DFT results

SrAcCo2O6 in P4/mmm by r²SCAN => formation energy from the elements -2.25 eV/atom
α-TiO in C2/m by PBEsol+DMFT at 600 K => magnetic-ion contribution to the states at the poorer edge of the DMFT gap (0 if there is no gap or a wide band sets it) 0.0 %
Si₇B in I-42m by PBE => shear elastic modulus 45 GPa, elastic modulus (E) 118 GPa
RbLuO₂ in R-3m by an optimally tuned hybrid with spin-orbit coupling => calculated electronic band gap 5.97 eV
V₃Cr₂C₂H₄ in I4/mmm by PBE => average volume per atom 7.8 A^3/atom
LiCrF4 in I41md by r²SCAN+U (remark: the magnetic order is undecided) => total magnetic moment per atom 0.50 μ_B/atom
Ru₂TaSi in I4/mmm by PBE => average volume per atom 14.4 A^3/atom
rock-salt CaSe in Fm-3m by vdW-DF-cx => average volume per atom 25.5 A^3/atom
Cs₂ThCl₆ in Fm-3m by PBE => density ρ 3.44 g/cc, decomposition energy ΔEd (compound minus competing phases) 7 meV atom⁻¹, cohesive energy of the solid 4.03 eV/atom
δ′-Ti₂N in I4₁/amd by r²SCAN => B0 193 GPa
Lu₃SiC in Pm-3m by r²SCAN => shear elastic modulus 80 GPa, elastic modulus (E) 189 GPa
BaZrF6 in R-3 by HSE06 => calculated lowest direct bandgap 9.12 eV
Sc₂Pt₂Al in Immm by r²SCAN => total magnetic moment per atom 0.00 μ_B/atom
Lu2TaO4(AsO4) in I-4 by r²SCAN => density ρ 8.71 g/cc
ordered CdTe₀.₅Se₀.₅ in P3m1 by rev-vdW-DF2 => formation energy from the elements -0.46 eV/atom
RbKMnFe₄O₉ in P-1 by r²SCAN+U => calculated electronic band gap 1.37 eV
LiTiO2 in Fd-3m, no spin by r²SCAN+U => density ρ 3.99 g/cc, Fermi-level density of states 0.426 per eV per atom [measured: LiTiO2 (Fm-3m): density = 3.8 g/cm³ (powder, cubic, disordered Li and Ti)]
ErFe₃(BO₃)₄ in R32 by PBE (remark: 4f moments left out) => total magnetic moment per atom 0.00 μ_B/atom
PbF₄ in P-1 by PBE => total magnetic moment per atom 0.00 μ_B/atom
ZrOsB in Pmma by r²SCAN => shear elastic modulus 158.6 GPa, elastic modulus (E) 395 GPa
ZrCu in P4/nmm by r²SCAN => average volume per atom 17.3 A^3/atom
Sr₂Ni₃Te₂O₁₂ in C2 by r²SCAN (remark: the magnetic order is undecided) => largest atomic magnetic moment 1.58 μB, μ_0M_s 0.17 T, magnitude of the spin polarization at the Fermi level 18 %, energy of the lowest non-ferromagnetic order relative to the ferromagnetic state 2 meV per magnetic atom
Rb2Se3 in Cmc21, gap: G0W0, wavelength: 480, thickness: 500 by r²SCAN+rVV10 => calculated Kane energy EP of the lowest direct interband transition 0.23 eV
EuMgH₄ in Cmc2₁ by r²SCAN+U, with Eu²⁺ and U = 5 eV => bottom of the unoccupied 4f states (r2SCAN+U) 9.5 eV, highest filled 4f level in r2SCAN+U -0.8 eV